First-principles data

Within harmonic phonons (r2SCAN+U, with PBEsol's Born charges), Gd2Ti2O7 pyrochlore (element: Gd) is found to have a r2SCAN+U rms vibrational amplitude of Gd per Cartesian direction at 0 K of 0.0378 Å and a r2SCAN+U rms vibrational amplitude of Gd per Cartesian direction at 298 K of 0.103 Å.